Calculated properties

Task: estimate the GGA-PBE result for ZrSnS2Se2 (space group C2, No. 5) (superlattice with 1/1 periodicity).
Answer: density 3.567 g/cm³, mean distance to the nearest neighbour 2.470 Å, lattice constant a 8.705 Å, lattice constant b 10.54 Å, lattice constant c 6.109 Å and β of the conventional cell 134.2 °

Task: estimate the rSCAN result for a sheet of GeSb2Se4.
Answer: calculated smallest direct gap 0.514 eV

Task: estimate the LDA (VWN) result for a sheet of Ti2Te2P (bilayer, one layer rotated by 180°, Te directly above P).
Answer: density of states within about 0.2 eV of the Fermi level 0.477 states/eV per atom

Task: estimate the HSE06@PBE result for a sheet of PtO2.
Answer: ionization energy 8.17 eV

Task: estimate the GGA-PBE result for CoCu (space group P4/mmm) (3 + 3 superlattice).
Answer: resistivity times mean free path, ρλ (mean over directions) 7.216 10⁻¹⁶ Ω m², resistivity times mean free path, ρλ (in the basal plane) 6.785 10⁻¹⁶ Ω m² and resistivity times mean free path, ρλ (along c) 8.264 10⁻¹⁶ Ω m²

Q: What does PBE+D3(BJ) give for a sheet of SiTe2 (untwisted bilayer, Te over a subsurface Te site of the other layer)?
A: The lattice constant a is 3.746 Å, the mean distance to the nearest neighbour is 2.709 Å, the height between the outermost atoms is 9.859 Å and the spacing of the two layers' centres is 6.596 Å.

Task: estimate the TPSS result for TiSi2C3 (space group P6_3mc, No. 186).
Answer: volume 11.3 Å³/atom

Task: estimate the HSE06 hybrid DFT result for a sheet of MoSSe (parallel-stacked bilayer, Se on top of S) (remark: doubtful).
Answer: ionization energy 6.39 eV

Task: estimate the SevenNet-0 (machine-learned potential) result for LiAgPdO2 (space group Imm2, No. 44).
Answer: energy of formation -0.72 eV/atom

Task: estimate the rev-vdW-DF2 result for SbAsS2I2 (space group Pmc2_1, No. 26) (superlattice with 2/2 periodicity).
Answer: volume 28.5 Å³/atom

Task: estimate the r²SCAN+D3(BJ) result for a sheet of GaSe (parallel-stacked bilayer, Se on top of Ga).
Answer: lattice constant a 3.753 Å, mean distance to the nearest neighbour 2.446 Å, height between the outermost atoms 12.88 Å and spacing of the two layers' centres 8.129 Å

Q: What does GGA-PBEsol give for In2GaAlSb2As2 (space group Pmm2, No. 25) (superlattice with 2/2 periodicity)?
A: The volume is 28.4 Å³/atom.

Q: What does PBEsol+D3(BJ) give for a sheet of SnZnTe2 (parallel-stacked bilayer, Te on top of Zn) (remark: doubtful)?
A: The electron affinity is 5.37 eV.

Task: estimate the PBE+D3(BJ) result for a sheet of InTe (parallel-stacked bilayer, Te on top of In).
Answer: binding energy of the two layers 0.305 J/m²

Q: What does MACE-MPA-0 (machine-learned potential) give for TiWAl2Co2 (space group P-4m2, No. 115) (superlattice with 2/2 periodicity)?
A: The volume is 13.4 Å³/atom.

Task: estimate the r2SCAN meta-GGA result for Na2Mg2SbAs (space group Pccm) (2 + 2 superlattice) (remark: doubtful: it includes the strain energy of another functional's geometry).
Answer: energy of formation -0.72 eV/atom